Computed values

clean (110) surface of molybdenum, surface Mo atom (bonded to 10 Mo, and to 2 Cl of the adsorbate; 0.1 Å above the adsorbate-free surface's top heavy atom) beside the adsorbed product of the step SiH2Cl* → SiH2* + Cl* (earlier: SiH2Cl2 dissociates at its bond to Cl), coverage 0.89 per nm² by r²SCAN on r²SCAN+rVV10 geometries (remark: the product may have lower forms) -> ground-state Bader charge of Mo 0.24 e, final-state Bader charge of Mo, including the core-hole charge -0.17 e